At the MEAM (force field) level, MnFe2Ni9 in P-3m1 shows a C44 of 73.51 GPa, a νH of 0.303, a vL (polycrystal) of 5.841 km/s, a S-wave velocity of the polycrystalline material of 3.106 km/s and a Debye temperature from elastic constants of 461.0 K.
At the DFT (LDA) level, ZrCo6Si5Ge in P6mm shows a ΔHf of -0.67 eV atom⁻¹.
At the vdW-DF-cx level, Ni₂Pt (001) in P2/m (6.3 Å film) shows an electronic DOS in a window of about ±0.2 eV centered on the Fermi energy of 1.732 states/eV per atom, a near-EF spin polarization of -74.15 % and a largest local spin magnetic moment μ_spin of 0.848 μ_B.
At the DFT (LDA) level, ordered Cs₀.₅Rb₀.₅ (110) in Pm-3m (12.2 Å film) shows a work function of 0.93 eV.
At the DFT (PBE) level, phosphorus at the nitrogen position (PN) (site 1 of 4) in ordered Ga₀.₇₅Al₀.₂₅N in P3m1 (1 in 16) shows a calculated widest gap in the density of states around EF of 1.220 eV and a calculated ε(lowest unoccupied) − ε(highest occupied) of 1.220 eV. In experiments on Ga0.75Al0.25N (alloy, amorphous), the optical gap is 4.1 eV (film, from transmission cutoff near 300 nm, UV-visible transmission).
At the PBEsol+D3 level, a neutral vacancy on the phosphorus sublattice (VP) (site 4 of 6) in Al₂Ga₃InP₆ in P3m1 (36-atom cell) (remark: doubtful) shows a net spin magnetisation per cell of 0.246 μ_B and a largest local spin magnetic moment μ_spin of 0.047 μ_B.
At the DFT (PBEsol) level, nitrogen at the oxygen position (NO) (next to 2 Si) in TiSi₂O₆ in C222 (4.17% N) shows a lattice constant a of 5.157 Å, a unit-cell edge length b of 9.404 Å, a unit-cell parameter c of 5.858 Å, an avg. dopant–NN distance (2 neighbors) of 1.683 Å and a volumetric strain based on volume per atom of 0.591 %.
According to DFT (LDA), a neutral vacancy on the titanium sublattice (VTi) in ordered Zr₀.₅Ti₀.₅SSe in P-3m1 (24-atom cell) has an electronic DOS in a window of about ±0.4 eV centered on the Fermi energy of 0.455 states/eV per atom.
At the DFT (PBE) level, an atomically thin sheet of MoW₂S₅Se (remark: doubtful) shows an ionization potential of 5.82 eV.
According to RPBE, a neutral vacancy on the oxygen sublattice (VO) in tausonite (TiSrO₃) (40-atom cell, from the pure elements) (remark: doubtful: it includes the strain energy of another functional's geometry) has an E_form of 4.94 eV.
At the DFT (PBEsol) level, Nowotny–Juza MgLiAs (remark: doubtful) shows a mean high-frequency relative permittivity of 7.928 and a direction-averaged n(0) of 2.816.
At the DFT (PBEsol) level, germanium at the silicon position (GeSi) in TiSi in Cmmm (12.5% Ge) shows an electronic DOS in a window of about ±0.4 eV centered on the Fermi energy of 0.601 states/eV per atom.
According to SCAN, an atomically thin sheet of ZnI₂ in P4₂/nmc (2 layers) has an ionization potential of 6.25 eV.
At the DFT (PBE) level, a neutral vacancy on the gallium sublattice (VGa) (site 2 of 5) in Ga₅InN₆ in Pm (24-atom cell, from the pure elements) shows an E_form of 6.65 eV.
According to DFT (PBEsol), the (100) surface of KLiZnS2 in I-4m2 (3.9 Å film) has an electron affinity (EA) of 2.15 eV.
According to SCAN, 2H-Si₀.₅Ge₀.₅ (10-10) (13.6 Å film, hydrogen-capped) has an ionization potential of 4.53 eV.
At the DFT (PBEsol) level, bismuth at the germanium position (BiGe) (site 9 of 9) in ordered Ge₀.₇₅Si₀.₂₅ in Cm (1 in 27) (remark: doubtful) shows a substitutional energy of 1.10 eV.
According to DFT (PBE), Ga₄InAlN₆ in Cm has an In–neighbour distance averaged over the 4 closest atoms of 2.158 Å and a Ga–neighbour distance averaged over the 4 closest atoms of 1.976 Å.
At the PBE+D4 level, a neutral N vacancy (site 4 of 4) in alpha-Si3N4 in P31c (28-atom cell) shows a net spin magnetisation per cell of 1 μ_B and a largest local spin magnetic moment μ_spin of 0.270 μ_B.
According to DFT (PBEsol), a neutral vacancy on the zirconium sublattice (VZr) in WZrN₂ in P-6m2 (32-atom cell) has an electronic DOS in a window of about ±0.4 eV centered on the Fermi energy of 0.411 states/eV per atom.
According to PW91, In2GaAl2As5 in Cm has a calculated band-gap energy of 0.60 eV.
According to PET-OMat-S (machine-learned potential), Te substituting for Br in LiCrPBr in P3m1 (1 in 9) has a substitutional energy of 1.21 eV.
At the revPBE level, AgMg (110) in Pm-3m (9.1 Å film) (remark: doubtful) shows an electronic DOS in a window of about ±0.2 eV centered on the Fermi energy of 0.445 states/eV per atom.
At the PBE+D3(BJ) level, a neutral selenium-on-silicon antisite defect (SeSi) in SiSe₂ in Ibam (36-atom cell) shows an average displacement of first-nearest-neighbor atoms away from the defect site of 0.219 Å and a maximum change in position of a host atom of 0.395 Å.
According to DFT (r2SCAN), a neutral Li interstitial in Sc4AlN5 in R-3m (40-atom cell, from the pure elements) (remark: doubtful: it includes the strain energy of another functional's geometry) has an E_form of 2.08 eV.
According to B3LYP, InAl₅P₂As₃Sb in Cm (remark: doubtful: it includes the strain energy of another functional's geometry) has a mixing enthalpy with respect to Cm In₆P₂As₃Sb and Cm Al₆P₂As₃Sb of 17.39 meV per atom.
According to DFT (PBEsol), ordered PbTe₀.₅S₀.₅ in P4/mmm has a mixing enthalpy with respect to Fm-3m PbS and Fm-3m PbTe of 86.47 meV per atom.
At the DFT (PBEsol) level, CsCl-type SiRu in Pm-3m shows an electronic DOS in a window of about ±0.4 eV centered on the Fermi energy of 0.143 states/eV per atom.
According to WC, the (11-20) surface of ferroelectric LiTaO3 in R3c (7.8 Å film) has an ionization potential of 6.89 eV.
At the DFT (PBEsol) level, PdPtSi₂ in Pmn2₁ shows a lattice constant a of 3.534 Å, a unit-cell edge length b of 5.565 Å, a unit-cell parameter c of 5.989 Å, a crystal density of 10.09 g/cm³, an average nearest-neighbor distance of 2.426 Å and a minimum interatomic distance of 2.418 Å.
At the DFT (PBE) level, ordered Al₀.₅Ga₀.₅P (11-20) in P3m1 (7.8 Å film) shows an ionization potential of 5.69 eV.
According to DFT (PBEsol), HfTa2WO8 in P-1 (remark: doubtful: the cell and its end members may not have kept one structure) has a mixing enthalpy with respect to C2/m HfW₃O₈ and C2/m HfTa₃O₈ of 16.77 meV per atom.